Computed values

HSE06 on r2SCAN geometries predicts that an O atom (bonded to 2 Ga and 1 Zn; 2.96 Å from the defect) at interstitial H (charge -1; as H on metal; nearest metals Zn at 1.7 Å, Ga at 1.7 Å, Zn at 2.7 Å, Ga at 3.2 Å and Ga at 3.2 Å) in amorphous InGaZnO4 (remark: such values missed their lab check; a learned potential made the glass; usually not the lowest form at this charge) has a ¹⁷O quadrupolar coupling constant C_Q of 6.14 MHz.